Calculated properties

Compound & Case & Functional & Remark & Result \\
\hline
hydrogenated amorphous silicon carbonitride (SiCN:H) with 39% H (modelled as Si36N22C28H54) & reaction Si-C + NH3 → Si-NH2 + H-C of one molecule with one Si-C bond, at one 1.85 Å bond picked as typical, with the attacked Si bonded to 1 H, 1 N and 2 C, and the leaving C to 1 H and 3 Si at angles of 106°, 110° and 116° to the bond, at the transition state & r2SCAN+rVV10 & the glass is a bond-switching model; other bonds change too & imaginary-mode wavenumber with the rest of the host held rigid 1309 cm-1; separation between the Si under attack and the departing C 2.01 Å; distance of the molecule's nitrogen atom from the attacked silicon atom 1.81 Å; r(N_mol···H_transferred) 1.51 Å; d(C_leaving–H_transferred) 1.40 Å \\
Si$_{36}$F$_{8}$O$_{68}$ model of FSG (SiOF) containing 7 atom % F & reaction Si-F + H2 → Si-H + HF of one molecule with one Si-F bond, at one 1.58 Å bond picked as typical, with the attacked Si bonded to F at 1.58, O at 1.61, O at 1.61 and O at 1.61 Å, and the leaving F to 1 Si, at the transition state & r2SCAN+rVV10 & the glass is a bond-switching model & imaginary-mode wavenumber with the rest of the host held rigid 870 cm-1; separation between the Si under attack and the departing F 1.92 Å; Si–H distance (attacked atom to the molecule's attacking atom) 1.66 Å; distance between the attacking H of the molecule and the transferred H 1.00 Å; d(F_leaving–H_transferred) 1.18 Å \\
borophosphosilicate glass (BPSG) with 3 B and 2 P atoms per 14 Si atoms (Si$_{28}$B$_{6}$P$_{4}$O$_{75}$ cell) & reaction B-O + H2 → B-H + H-O of one molecule with one B-O bond, at one 1.35 Å bond picked as typical, with the attacked B bonded to 3 O, and the leaving O to 1 B and 1 Si at an angle of 149° to the bond, at the transition state & r2SCAN+rVV10 & the glass is a bond-switching model; the attacked bond doesn't fully break & imaginary-mode wavenumber with the rest of the host held rigid 1281 cm-1; separation between the B under attack and the departing O 1.57 Å; B–H distance (attacked atom to the molecule's attacking atom) 1.37 Å; distance between the attacking H of the molecule and the transferred H 1.10 Å; d(O_leaving–H_transferred) 1.18 Å \\
a-SiC:H (42 at.% H, Si$_{40}$C$_{44}$H$_{60}$) & reaction Si-Si + HCl → Si-Cl + H-Si of one molecule with one Si-Si bond, at one 2.39 Å bond picked as typical, with the attacked Si bonded to 1 H, 2 C and 1 Si, and the leaving Si to 2 C and 2 Si at angles of 95°, 115° and 130° to the bond, at the transition state & r2SCAN+rVV10 & the glass is a bond-switching model; the highest of 2 saddles & imaginary-mode wavenumber with the rest of the host held rigid 948 cm-1; internuclear distance r(Si–Si), attacked atom to leaving atom 2.58 Å; distance of the molecule's chlorine atom from the attacked silicon atom 2.91 Å; r(Cl_mol···H_transferred) 1.80 Å; d(Si_leaving–H_transferred) 1.98 Å \\
hydrogenated amorphous silicon nitride (SiN:H) with 20% H (modelled as Si44N62H26) & reaction Si-H + NH3 → Si-NH2 + H2 of one molecule with one Si-H bond, at one 1.48 Å bond picked for a low transition state, with the attacked Si bonded to H at 1.48, N at 1.78, N at 1.81 and N at 1.82 Å, and the leaving H to 1 Si, at the transition state & r2SCAN+rVV10 & the glass is a bond-switching model & imaginary-mode wavenumber with the rest of the host held rigid 367 cm-1; separation between the Si under attack and the departing H 2.38 Å; distance of the molecule's nitrogen atom from the attacked silicon atom 1.86 Å; r(N_mol···H_transferred) 1.06 Å; r(H···H) between the transferring and leaving atoms 1.68 Å \\